Calculated properties

Te replacing Cl (Te(Cl)) (site 4 of 4) in Li3CuCl4 (space group R3m) (1 out of 16) was studied in DFT-r2SCAN, where its substitution energy E_sub equals 3.42 eV.